r2SCAN+D3(BJ) run on BaSrLaTaO6 [Cm] (remark: doubtful: the cell and its end members may not have kept one structure) finished: energy of mixing from Ba2LaTaO6 and Sr2LaTaO6 in the C2/m structure = 5.639 meV/atom